1. Hf3SnO8 (#3): hybrid DFT (HSE06) calculated Eg^dir 5.65 eV, theoretical density 8.90 g cm⁻³, formation energy with respect to competing phases 31 meV per atom
2. Sr3Pd3Sn (#63): Meep, on r2SCAN+rVV10 WGP extinction ratio at 365 nm 16.2 dB, WGP transmittance at 365 nm 61 %
3. Cu2InAlSe2S2 (#1): hybrid DFT (HSE06) birefringence at 248 nm from the HSE06 band structure 0.169, index of refraction at λ = 248 nm (HSE06) 2.99
4. Ba2PrGaSe5 (#36): r2SCAN+rVV10 average volume per atom 30 Å^3/atom
5. Ta3NbSe2 (P4mm): the Boltzmann equation for a metal (on r2SCAN's electron-phonon coupling, with PBEsol's spin-orbit correction) electronic mean free path ℓ at T = 300 K from r²SCAN, with any spin–orbit coupling correction included 2.4 nm, phonon contribution to the electrical resistivity at 300 K at the r2SCAN level, with any spin-orbit coupling (SOC) correction included 149.46 μΩ-cm, line resistivity at 8 nm linewidth and 300 K (square cross-section, r2SCAN with any spin-orbit coupling correction) 142.4 μΩ-cm, Drude momentum relaxation time of electrons at 300 K in r2SCAN, with any spin-orbit coupling correction included 5.3 fs, resistivity anisotropy ρ_max/ρ_min 3.45, ρel-ph (T = 300 K, lowest-resistivity direction) 114.10 μΩ-cm
6. ZnPo (#216): r2SCAN+rVV10 B0 45 GPa
7. Ru7Ge (#65): DFT (r2SCAN) formation enthalpy 0.1 eV per atom
8. WCoB (#62): DFT (r2SCAN) ratio of the two largest principal plasma energies (smaller/larger) 0.76, solar-weighted absorptance of a planar surface 40 %, visible light transmittance of a film 200 nm thick 0.00 %, −ε′/ε″ (555 nm) 0.00, R(555 nm) 58 %, polarization-dependent reflectance difference (555 nm) 8 points
9. KLa2NbO6 (#12): hybrid DFT (HSE06) maximum directional lattice thermal conductivity κ_lat at T = 300 K (BTE with HSE06 force constants) 4.08 W/mK
10. CaNiIn4(150) slab (#63), no spin: DFT (r2SCAN) vacuum work function 3.9 eV
11. Ac2Cu (#62): r2SCAN+rVV10 theoretical density 8.49 g cm⁻³, cohesive energy (E_coh) 4.00 eV per atom
12. Na2ZnSiO4 (#7): r2SCAN, of the electrons alone, at long wavelengths birefringence 0.021, refractive index (RI) 1.623
13. Hf3CBi (Pm-3m): r2SCAN+rVV10, with independent particles extinction coefficient κ of the film at a wavelength of 193 nm 2.40, thin-film refractive index (n) at λ = 193 nm 1.36
14. half-Heusler ZrNiSn (#216): DFT (r2SCAN) largest eigenvalue of κ_lat (r2SCAN, phonon BTE, T = 300 K) 17.89 W/mK
15. Fe2P2O7 (#14): r2SCAN+U (remark: without scattering by spins) lattice thermal conductivity along the a axis at 300 K from the Boltzmann transport equation with r2SCAN+U 3.30 W/mK, b-axis lattice thermal conductivity κl at T = 300 K from Boltzmann transport theory at the r²SCAN+U level 2.62 W/mK, κL along c at 300 K (r2SCAN+U, phonon BTE) 3.22 W/mK, r2SCAN+U Boltzmann-transport lattice thermal conductivity κl along the highest-κ direction at 300 K 3.49 W/mK, κl,avg (300 K, isotopically pure, BTE, r²SCAN+U) 2.95 W/mK
16. SmTaO4 (#13): Boltzmann equation in r2SCAN r2SCAN BTE coherent share of κ_lat at 300 K 4.00 %, κph anisotropy ratio (max/min, 300 K, r2SCAN-BTE) 1.52, minimum over directions of the r2SCAN lattice thermal conductivity (LTC) at 300 K 5.79 W/mK, mean relative phonon linewidth at 300 K (BTE, r2SCAN) 1.80 %, direction-averaged lattice contribution to the thermal conductivity at 300 K from Boltzmann transport theory at the r2SCAN level 7.42 W/mK